Computed values

At the r2SCAN level, the AgSbS2 (0 0 1) surface (P2/c, monoclinic) (16.2 Å thick) shows a surface energy per unit area of 0.21 J/m2.